r2SCANh predicts that cubic double perovskite Ba₂ZnWO₆ has an E_form of -2.70 eV per atom.

DFT (r2SCAN) gives BaCaIrH₅ (space group P4/nmm) an E_form of -0.67 eV per atom.

DFT (r2SCAN) predicts that KNi₅BeAs₂ (space group P4/mmm) has an E_form of -0.31 eV per atom.

r2SCAN+U predicts that Cs2Cr2OF5 (space group Fmm2) has an E_form of -2.75 eV per atom.

r2SCAN+U gives Cs2CoSiO5 (space group R3m) an E_form of -1.96 eV per atom.

hybrid DFT (HSE06) predicts that NaF (space group R3m) has an E_form of -2.79 eV per atom. As measured, NaF (Fm-3m) has a formation enthalpy of -2.982 eV/atom (298 K).

r2SCAN+rVV10 predicts that Cs₂Na₂TiTe₄ (space group C222) has an E_form of -1.12 eV per atom.

r2SCAN+D4 predicts that AsO₂Cl₃ (space group P1̄) has an E_form of -0.60 eV per atom.

hybrid DFT (HSE06) gives alpha-Cd₃TeO₆ an E_form of -1.12 eV per atom.

r2SCAN+rVV10 predicts that LiMnH2F6 (space group P1) has an E_form of -2.42 eV per atom.

DFT (r2SCAN) gives LaBe₂H₇ (space group Cm) an E_form of -0.34 eV per atom.

r2SCAN+rVV10 gives CaSb₂O₄ (space group P4/mmm) an E_form of -1.98 eV per atom.

DFT (r2SCAN) gives Li₅Mn₃Sb₄ (space group I4̄2m) an E_form of -0.49 eV per atom.

DFT (r2SCAN) gives Na2Au3Cd14 (space group R-3m) an E_form of -0.14 eV per atom.

r2SCAN+U gives Lu2Mn2O5 (space group Cmcm) an E_form of -2.99 eV per atom.

r2SCAN+rVV10 gives rock-salt RbCl (space group Fm3̄m) an E_form of -2.28 eV per atom. As measured, it has a formation enthalpy of -435.4 kJ/mol (B1, 298.15 K).